First-principles data

When a Ga atom (bonded to 3 C, and to O of the surface) of intact adsorbed GaMe3 on Mo(110)-(2×1) with 0.5 ML of O in threefold hollow sites (surface coverage 0.89 nm⁻²) is calculated with r²SCAN ΔSCF on r²SCAN+rVV10 geometries (remark: not checked against measurements; at best metastable, as a reacted form is lower), the core-level Ga 2p3/2 binding-energy shift (relative to Ga bonded to 3 C in gaseous GaMe3, after adding the adsorbate-free surface's work function) is -1.46 eV, the initial-state part of the Ga 2p3/2 shift (relative to Ga bonded to 3 C in gaseous GaMe3, after adding the adsorbate-free surface's work function) is 0.66 eV and the final-state (screening) part of the Ga 2p3/2 shift (relative to Ga bonded to 3 C in gaseous GaMe3, after adding the adsorbate-free surface's work function) is -2.12 eV.
When a surface Ga atom (bonded to 3 O, and to C of the adsorbate; 2.4 Å below the adsorbate-free surface's top heavy atom) beside reacted GaEt3 (split into C4H10Ga (on O) and C2H5 (on Ga)) on pristine surface of amorphous InGaZnO4 (surface coverage 0.86 nm⁻²) is calculated with r²SCAN ΔSCF on r²SCAN+rVV10 geometries (remark: its lab check passed, but had no case like this; one small patch, and a learned potential made the glass; other products may be lower), the Ga 2p3/2 binding energy shift relative to the substrate peak is -0.28 eV, the initial-state contribution to the Ga 2p3/2 core-level shift relative to the substrate peak is -0.23 eV and the final-state (screening) contribution to the Ga 2p3/2 binding energy shift from the substrate line is -0.05 eV.